- Hf on Pd's site in amorphous Pd80Si20, mean over sites: PBEsol on r2SCAN geometries (remark: the same calculation in r2SCAN missed its lab check; a learned potential made the glass; some hops differ from the host atom's; sites were chosen for an easy hop of the host's atom) difference in vacancy-mediated diffusion activation energy from Pd self-diffusion, taken as barrier difference less vacancy binding energy 0.18 eV